Computed values

With G0W0@ωB97X-D3(BJ)//ωB97X-D3(BJ), we obtain for gaseous C7F8 (name: octafluorotoluene) (remark: not checked against measurements) a binding energy of occupied level 20 (counted from the highest, with levels of like energy grouped) of 25.4 eV, a binding energy of occupied level 21 (counted from the highest, with levels of like energy grouped) of 26.1 eV, a binding energy of occupied level 22 (counted from the highest, with levels of like energy grouped) of 28.6 eV, a binding energy of occupied level 23 (counted from the highest, with levels of like energy grouped) of 38.8 eV and a binding energy of occupied level 24 (counted from the highest, with levels of like energy grouped) of 39.5 eV.
With G0W0@ωB97X-D3(BJ)//ωB97X-D3(BJ), we obtain for gaseous ZnCl(iPr-amd) (name: chloro(N,N'-diisopropylacetamidinato)zinc) (remark: not checked against measurements) a binding energy of occupied level 20 (counted from the highest, with levels of like energy grouped) of 16.8 eV, a binding energy of occupied level 21 (counted from the highest, with levels of like energy grouped) of 17.0 eV, a binding energy of occupied level 22 (counted from the highest, with levels of like energy grouped) of 17.2 eV, a binding energy of occupied level 23 (counted from the highest, with levels of like energy grouped) of 17.7 eV, a binding energy of occupied level 24 (counted from the highest, with levels of like energy grouped) of 19.1 eV and a binding energy of occupied level 25 (counted from the highest, with levels of like energy grouped) of 20.4 eV.